PbZn6Te7 [R3m]
functional: GGA-PBEsol
cell volume per atom: 30.0 A^3/atom